Simulation summary

[DD-r²SCANH with spin-orbit coupling] Te2S7 (space group C2): calculated band gap = 1.99 eV
[r²SCAN+U+rVV10] NaFeO2 (sodium ferrite) (space group No. 122): lead of parallel spins over the best other order = -280 meV per magnetic atom